When the reaction O-Hf(NEtMe)2(OH)* + H2O → O-Hf(NEtMe)(OH)2* + HNEtMe (co-reactant's ligand exchange; following O-H* + Hf(NEtMe)4 → O-Hf(NEtMe)3* + HNEtMe and then O-Hf(NEtMe)3* + H2O → O-Hf(NEtMe)2(OH)* + HNEtMe; the grafted Hf is bonded to one O and one OH of the surface) on α-cristobalite SiO2(101) with 4.9 single silanols per nm² (1.63 nm² cell) is calculated with ωB97M-V//r2SCAN+rVV10 (remark: r2SCAN+rVV10 missed its lab check on barriers; a lower path may exist), the E_a from the adsorbed state is 0.50 eV, the relative energy of the transition state (zero = separated reactants) is -0.26 eV, the reverse activation energy from the adsorbed products is 0.95 eV and the overall activation energy, largest rise from any state to a later one, with desorption included is 0.88 eV.